First-principles data

With ωB97M-V//r2SCAN+rVV10, we obtain for BuSH adsorbed on dried amorphous SiO2, with strained, exposed Si and 1.4 free OH per nm² (coverage 0.69 per nm², intact) (remark: the same calculation in r2SCAN+rVV10 missed its lab check; one small patch, and a learned potential made the glass; the surface is metastable, as it has a lower form) an adsorption energy (negative if bound) of -1.14 eV.
With r2SCAN+rVV10, we obtain for Ga(NMe2)3 adsorbed on hydroxylated α-Al2O3(0001), with 15.3 bridging OH per nm² (coverage 0.73 per nm², intact) (remark: not checked against measurements; counts from the monomer, though the vapour can be largely dimers) an adsorption energy (negative if bound) of -1.61 eV.
Calculations on AsH3 adsorbate on Si(111) with a complete Si–H termination layer (coverage 0.87 per nm², intact) with RPBE-D3//r2SCAN+rVV10 (remark: not checked against measurements) yield an adsorption energy (negative if bound) of -0.15 eV.